Simulation summary

compound & space group & system & experimental value & method & remark & result \\
\hline
TaSn2Se6 & P-3m1 & - & - & DFT-LDA & - & mean density of states in a window of roughly ±0.2 eV centred on E_F 0.273 states/eV per atom \\
NaLaRu₂O₆ & Amm2 & +3% biaxial strain parallel to (001), zero out-of-plane strain & - & GGA-PBEsol & - & mean density of states in a window of roughly ±0.2 eV centred on E_F 0.623 states/eV per atom; spin polarization near E_F -4.50 %; largest local magnetic moment (spin contribution) 0.362 μB \\
ordered Hf₀.₇₅Zr₀.₂₅N & Cmmm & P = 1.5 GPa & - & PW91 & - & mean density of states in a window of roughly ±0.2 eV centred on E_F 0.326 states/eV per atom \\
Cd₂SnSe₃ & P3̄m1 & - & - & GGA-PBE & - & mean density of states in a window of roughly ±0.2 eV centred on E_F 0.093 states/eV per atom; G_H 24.73 GPa; VRH-averaged elastic modulus E 64.72 GPa; elastic tensor component C11 89.11 GPa; elastic tensor component C12 39.99 GPa; elastic tensor component C13 41.43 GPa \\
YReOs2Si2 & Cmmm & - & - & SCAN & doubtful & mean density of states in a window of roughly ±0.2 eV centred on E_F 0.667 states/eV per atom \\
TiTa & I4₁/amd & - & - & DFT-LDA & - & mean density of states in a window of roughly ±0.2 eV centred on E_F 1.723 states/eV per atom \\
Ta2W & Fmmm & +1.5% uniaxial strain along [100], other dimensions held & - & PBEsol+SOC & - & mean density of states in a window of roughly ±0.2 eV centred on E_F 0.942 states/eV per atom; average v_F 5.378 10⁵ m/s \\
ordered Hf₀.₅Zr₀.₅ & P6̄m2 & (0001) biaxial strain, ε = -1.5% & - & DFT-LDA & - & mean density of states in a window of roughly ±0.2 eV centred on E_F 0.948 states/eV per atom \\
CaMgHfGe2 & Cmmm & - & - & GGA-PBEsol & - & mean density of states in a window of roughly ±0.2 eV centred on E_F 0.289 states/eV per atom; G_H 57.78 GPa; VRH-averaged elastic modulus E 139.5 GPa \\
ordered WSi₀.₅Ge₀.₅ & Pmmm & - & - & GGA-PBEsol & - & mean density of states in a window of roughly ±0.2 eV centred on E_F 0.659 states/eV per atom; average v_F 6.389 10⁵ m/s \\
BaTaO3 & Pm-3m & -2% biaxial strain in the (111) plane & - & DFT-LDA & - & mean density of states in a window of roughly ±0.2 eV centred on E_F 0.213 states/eV per atom; energy relative to the unstrained structure 10.90 meV atom⁻¹; avg. in-plane stress (+ = tension) -6.453 GPa \\
LaCoAsO & P4/nmm & P = 4 GPa & - & r²SCAN & - & mean density of states in a window of roughly ±0.2 eV centred on E_F 0.261 states/eV per atom; spin polarization near E_F 34.27 %; largest local magnetic moment (spin contribution) 0.620 μB \\
IrAl₂ & P4/mmm & - & - & PW91 & - & mean density of states in a window of roughly ±0.2 eV centred on E_F 0.323 states/eV per atom; average v_F 8.473 10⁵ m/s \\
Sb₂InP₃ & P6̄m2 & same cell size and shape as Sb₂GaP₃ & - & GGA-PBE & - & mean density of states in a window of roughly ±0.2 eV centred on E_F 0.356 states/eV per atom \\
HfCoGe₂Si₂ & R3m & (112̄0) biaxial strain, ε = -2% & - & AM05 & - & mean density of states in a window of roughly ±0.2 eV centred on E_F 0.264 states/eV per atom; energy relative to the unstrained structure 10.19 meV atom⁻¹; avg. in-plane stress (+ = tension) -5.199 GPa \\
bcc Ta & - & - & shear modulus = 69 GPa (0 K), Young's modulus = 180 GPa (bcc), C11 = 264 GPa (bcc, single crystal), C12 = 157 GPa (bcc, single crystal, 300 K, adiabatic) & GGA-PBEsol & - & mean density of states in a window of roughly ±0.2 eV centred on E_F 1.308 states/eV per atom; average v_F 6.118 10⁵ m/s; G_H 69.56 GPa; VRH-averaged elastic modulus E 187.6 GPa; elastic tensor component C11 287.9 GPa; elastic tensor component C12 165.9 GPa \\